Calculated properties

Compound  Symmetry  System  Method  Remark  Result
trigonal Ca2CdO3  P-3m1  lattice parameters set to Ca2MgO3 values  GW (G₀W₀@r2SCAN)  -  calculated band-gap energy 4.78 eV
orthorhombic PbCu2O3  Cmmm  -  rMGGAC  -  N(E) within ~0.2 eV of EF 0.333 states/eV per atom
cubic MoZn6  Fm-3m  -  DFT (LDA)  -  N(E) within ~0.2 eV of EF 0.730 states/eV per atom
tetragonal La2Ni4InSi3  P-4m2  under uniaxial strain of -4.5% in the [100] direction, other dimensions fixed  DFT (r2SCAN)  -  N(E) within ~0.2 eV of EF 0.646 states/eV per atom; energy difference ΔE with respect to the unstrained lattice 22.90 meV/atom; uniaxial stress (tension positive) -9.770 GPa
cubic Zr2Pt6B  Fm-3m  -  DFT-PBEsol  doubtful: the cell is unstable against strain in DFT  single-crystal elastic constant C11 278.4 GPa; single-crystal elastic constant C12 214.8 GPa; single-crystal elastic constant C44 -261.7 GPa
Li2TeF6  P-31m  P-31m order with 33% unlike pairs  SevenNet-0 (machine-learned potential)  doubtful: it relaxed to a cell whose proportions differ from the given one's by over 8%  highest Γ-point phonon frequency of the simulation cell 463.5 cm-1; energy difference ΔE with respect to the P-31m arrangement having 67% dissimilar-atom pairs 464.1 meV/atom
tetragonal PSeO  I4/mmm  -  PBEsol+D3(BJ)  -  volume 14.2 Å^3/atom
orthorhombic MoCo  Pnma  -  DFT (r2SCAN)  -  volume 12.7 Å^3/atom
Pb2SnHgS4  P2/m  on the lattice of Pb2SnHgSe4  DFT (r2SCAN)  -  average nearest-neighbour interatomic distance 2.968 Å; mean distance between the sulfur site and the 6 closest atoms 3.016 Å
BeSnGe2As4  I-42m  -  optPBE-vdW  -  calculated band-gap energy 0.00 eV
fergusonite YNbO4  C2/c  +3.38% shear strain between [100] and [010]  DFT-PBEsol  -  directionally averaged hole effective mass (harmonic mean) 1.791 m0; energy difference ΔE with respect to the unstrained lattice 2.701 meV/atom; shear stress τ 2.083 GPa
tetragonal Ti3Cu4  I4/mmm  under biaxial strain of -1.2% in the (001) plane  DFT (r2SCAN)  -  ε⊥ (normal to the (001) plane) 1.279 %